{"formula": "In2AlAsSb2", "sg": "Pm, monoclinic", "case": "Sb(In)⁰ (site 4 of 4), calculated in a cell of 24 atoms", "xc": "r2SCAN meta-GGA", "mean outward NN displacement Δr around the defect [angstrom]": 0.154, "max. displacement of host atoms [angstrom]": 0.425}
{"formula": "ZrMo3C2N2", "sg": "C2/m, monoclinic", "case": "Mo(N)⁰, calculated in a cell of 32 atoms", "xc": "r2SCAN meta-GGA", "mean outward NN displacement Δr around the defect [angstrom]": 0.143, "max. displacement of host atoms [angstrom]": 0.322}
{"formula": "Ba2Zn2AsSbF2", "sg": "P4mm, tetragonal", "case": "V(Sb)⁰, calculated in a cell of 32 atoms", "xc": "r2SCAN meta-GGA", "mean outward NN displacement Δr around the defect [angstrom]": -0.224, "max. displacement of host atoms [angstrom]": 0.227}
{"formula": "ordered CdS0.6Se0.4", "sg": "C2, monoclinic", "case": "V(S)⁰ (site 2 of 2), calculated in a cell of 30 atoms", "xc": "HSE06 hybrid DFT", "mean outward NN displacement Δr around the defect [angstrom]": -0.242, "max. displacement of host atoms [angstrom]": 0.582}